Computed values

RuRhNiAl₃ (space group P4mm, #99)
functional: DFT-PBEsol
bulk modulus: 199 GPa

half-Heusler TiRhSb
functional: PET-OMAD-S (machine-learned potential)
shear modulus (Hill average): 51.86 GPa
Young's modulus (Hill average): 137.9 GPa
elastic constant C11: 198.2 GPa
elastic constant C12: 103.7 GPa
elastic constant C44: 55.20 GPa
Poisson's ratio (Hill average): 0.330

ordered Mg₀.₅Hg₀.₅S (space group P4̄m2, #115), uniaxial strain ε = -3% along [001]
functional: PBEsol on HSE06 bands with spin–orbit coupling
remark: doubtful
electron mobility at 300 K (mean over directions): 216.5 cm²/(V s)
electron mobility at 300 K (along the stress): 212.2 cm²/(V s)
electron mobility at 300 K (across the stress, on average): 218.6 cm²/(V s)

Ta2NbCN2 (space group P-6m2)
functional: DFT-PBEsol
remark: without LO-TO splitting
top optical phonon: 691 cm-1

RhPtAl2 (space group P4/mmm)
functional: MACE-MPA-0 (machine-learned potential)
elastic constant C11: 170.0 GPa
elastic constant C12: 190.8 GPa
elastic constant C13: 178.0 GPa
elastic constant C33: 244.0 GPa
elastic constant C44: 82.66 GPa

HfF₂ (space group I4/mmm, #139)
functional: DFT-PBEsol
remark: doubtful: the cell is unstable against strain in DFT
elastic constant C11: 285.3 GPa
elastic constant C12: 76.40 GPa
elastic constant C13: 83.24 GPa
elastic constant C33: 217.2 GPa
elastic constant C44: -215.2 GPa

C (space group Fd-3m), +1.6% uniaxial strain along [001]
functional: DFT-PBEsol
hole mass (harmonic mean over directions): 0.337 m_e
energy relative to the unstrained cell: 4.519 meV/atom
uniaxial stress, positive in tension: 16.40 GPa
lab value: unstrained C (diamond, Fd-3m): hole mass = 0.75 m_e (300 K, density-of-states)

zinc-blende InP (space group F-43m), +0.75% biaxial strain in the (001) plane
functional: RPBE
mean electron mass: 0.03 m_e
lab value: unstrained InP (cubic, F-43m): electron mass = 0.0795 m_e (Gamma valley, low temperature)